According to r²SCAN+rVV10, W substituting for Ag in Ag2CdGeS4 in Pmn21 (1 in 8) has a total spin moment per cell of 1 μB and a maximum spin magnetic moment on a single atom of 0.555 μB. According to PBEsol+SOC, V substituting for Ti (site 1 of 2) in hexagonal BaTiO3 in P63/mmc (1 in 6) has a total spin moment per cell of 1 μB, a maximum spin magnetic moment on a single atom of 0.837 μB and a highest atom-resolved orbital moment mL in absolute value of 0.035 μB. At the BEEF-vdW level, a Cu dopant on a Sn site (Cu_Sn) in lanthanum stannate in Fd3̄m (1 in every 8 substituted) shows a total spin moment per cell of 0.999 μB and a maximum spin magnetic moment on a single atom of 0.367 μB. At the r²SCAN level, a Si dopant on a P site (Si_P) (site 3 of 4) in Al3 Ga4 P7 in I4̄m2 (doped with 14.3% silicon) (remark: doubtful) shows a total spin moment per cell of 0.143 μB and a maximum spin magnetic moment on a single atom of 0.059 μB. At the r²SCAN+rVV10 level, a Fe dopant on a Ti site (Fe_Ti) (site 1 of 2) in ordered Hf₀.₄Zr₀.₂Ti₀.₄S₂ in P3m1 (1 in every 6 substituted) (remark: doubtful: the moment doesn't fit the electron count, so bands are partly filled on this k-mesh) shows a total spin moment per cell of 4.875 μB and a maximum spin magnetic moment on a single atom of 3.642 μB. According to optB88-vdW, a Se dopant on a P site (Se_P) in a sheet of Al1 Li1 P2 S6 (1 in every 8 substituted) has a total spin moment per cell of 1 μB and a maximum spin magnetic moment on a single atom of 0.454 μB. At the r²SCAN+rVV10 level, a neutral At self-interstitial (Atᵢ) in At1 La1 Ni1 O6 in P312 (27 atoms per supercell) shows a total spin moment per cell of 1 μB and a maximum spin magnetic moment on a single atom of 0.419 μB. According to r²SCAN, the neutral Al vacancy (V_Al) (site 1 of 3) in Al3 Ga4 N5 P2 in Cm (28 atoms per supercell) (remark: doubtful) has a total spin moment per cell of 0.500 μB and a maximum spin magnetic moment on a single atom of 0.175 μB. According to GGA-PBEsol, the neutral As vacancy (V_As) in As1 Bi1 Cs2 Sr2 in P4mm (24 atoms per supercell) has a total spin moment per cell of 1 μB and a maximum spin magnetic moment on a single atom of 0.039 μB. According to optB88-vdW, a Bi dopant on a Ti site (Bi_Ti) in LiNbO3-type magnesium titanium trioxide in R3c (1 in every 8 substituted) has a total spin moment per cell of 1 μB and a maximum spin magnetic moment on a single atom of 0.161 μB. At the mBEEF level, a neutral Zn-on-In antisite (Zn_In) (site 1 of 2) in In2 O6 Sn1 Zn1 in R3 (40 atoms per supercell) shows a total spin moment per cell of 1 μB and a maximum spin magnetic moment on a single atom of 0.104 μB. According to r²SCAN, a P dopant on a Zn site (P_Zn) (site 1 of 2) in α-trizinc divanadate (1 in every 6 substituted) has a total spin moment per cell of 3 μB. At the HISS level, a Se dopant on a S site (Se_S) (site 2 of 4) in Mo1 S2 Ta1 Te2 in P3m1 (1 in every 12 substituted) shows a total spin moment per cell of 5.888 μB and a maximum spin magnetic moment on a single atom of 0.518 μB. At the LDA level, Ge substituting for Mo (site 2 of 2) in β′-MoO3 in P21/c (1 in 8) shows a total spin moment per cell of 2 μB and a maximum spin magnetic moment on a single atom of 0.693 μB. According to HSE06, Bi substituting for Ni (site 1 of 2) in BaNi4O8 in R-3m (25% Bi) has a total spin moment per cell of 3 μB and a maximum spin magnetic moment on a single atom of 0.934 μB. At the AM05 level, a H dopant on an O site (H_O) in cubic antiperovskite Ba₃SnO (1 in every 8 substituted) (remark: doubtful) shows a total spin moment per cell of 0.005 μB and a maximum spin magnetic moment on a single atom of 0.000 μB.